Calculated properties

Calculations on amorphous Si0.63Al0.37O0.73N0.73 with DFT-r2SCAN (remark: a learned potential made the glass) yield a total dielectric constant (electronic + ionic) of 7.79. With DFT-r2SCAN, we obtain for amorphous (SnO2)0.556(ZnO)0.267(Al2O3)0.07(WO3)0.107 (remark: a learned potential made the glass) a total dielectric constant (electronic + ionic) of 13.6. Calculations on amorphous (Ta2O5)0.63(Ga2O3)0.37 with DFT-r2SCAN (remark: a learned potential made the glass) yield a total dielectric constant (electronic + ionic) of 14.3. With DFT-r2SCAN, we obtain for amorphous SiO0.71N0.86 (remark: a learned potential made the glass) a total dielectric constant (electronic + ionic) of 6.88. With DFT-r2SCAN, we obtain for amorphous (HfO2)0.476(Al2O3)0.22(TiO2)0.305 (remark: a learned potential made the glass) a total dielectric constant (electronic + ionic) of 17.9. Calculations on amorphous In2O3-ZnO (molar ratio 81.8:18.2) with DFT-r2SCAN (remark: a learned potential made the glass) yield a total dielectric constant (electronic + ionic) of 15.5. With DFT-r2SCAN, we obtain for amorphous Si64N18C10H8 at 2.535 g/cm³ (remark: a learned potential made the glass) a total dielectric constant (electronic + ionic) of 13.9. Calculations on amorphous La2O3–Y2O3–Al2O3 (73 mol% La2O3, 18 mol% Y2O3, 9 mol% Al2O3) with DFT-r2SCAN (remark: a learned potential made the glass) yield a total dielectric constant (electronic + ionic) of 23.8. With DFT-r2SCAN, we obtain for amorphous (TiO2)0.675(Al2O3)0.325 (remark: a learned potential made the glass) a total dielectric constant (electronic + ionic) of 17.5. With DFT-r2SCAN, we obtain for amorphous Se90Ge10 (remark: a learned potential made the glass) a total dielectric constant (electronic + ionic) of 7.80. Calculations on amorphous (SiO2)0.757(Al2O3)0.081(SrO)0.162 with DFT-r2SCAN (remark: a learned potential made the glass) yield a total dielectric constant (electronic + ionic) of 5.79. With DFT-r2SCAN, we obtain for amorphous La61Al39 oxide (remark: a learned potential made the glass) a total dielectric constant (electronic + ionic) of 20.2. Calculations on amorphous (SiO2)0.566(Al2O3)0.258(ZrO2)0.176 with DFT-r2SCAN (remark: a learned potential made the glass) yield a total dielectric constant (electronic + ionic) of 7.14. With DFT-r2SCAN, we obtain for amorphous Si84Sr16 oxynitride with 73% N (remark: a learned potential made the glass) a total dielectric constant (electronic + ionic) of 8.77. Calculations on amorphous Ge39As23Se31Te7 with DFT-r2SCAN (remark: a learned potential made the glass) yield a total dielectric constant (electronic + ionic) of 18.9. Calculations on amorphous (In2O3)0.6(MgO)0.4 with DFT-r2SCAN (remark: a learned potential made the glass) yield a total dielectric constant (electronic + ionic) of 14.3. Calculations on amorphous Al0.5Hf0.39Sc0.11O0.73N0.65 with DFT-r2SCAN (remark: a learned potential made the glass) yield a total dielectric constant (electronic + ionic) of 15.7. Calculations on amorphous In56Zn36Mg8 oxide with DFT-r2SCAN (remark: a learned potential made the glass) yield a total dielectric constant (electronic + ionic) of 14.0. With DFT-r2SCAN, we obtain for amorphous Hf91Si9 oxide (remark: a learned potential made the glass) a total dielectric constant (electronic + ionic) of 17.7. Calculations on amorphous Sb31Se56S13 (at.%) with DFT-r2SCAN (remark: a learned potential made the glass) yield a total dielectric constant (electronic + ionic) of 26.1. Calculations on amorphous Sn80Al20 oxide with DFT-r2SCAN (remark: a learned potential made the glass) yield a total dielectric constant (electronic + ionic) of 14.7. Calculations on amorphous Si0.77Ca0.23O1.33N0.29 with DFT-r2SCAN (remark: a learned potential made the glass) yield a total dielectric constant (electronic + ionic) of 7.03. With DFT-r2SCAN, we obtain for amorphous (Al2O3)0.351(SiO2)0.365(TiO2)0.149(HfO2)0.135 (remark: a learned potential made the glass) a total dielectric constant (electronic + ionic) of 8.27. Calculations on amorphous Sn37Zn25Si20Ga18 oxide with DFT-r2SCAN (remark: a learned potential made the glass) yield a total dielectric constant (electronic + ionic) of 11.8.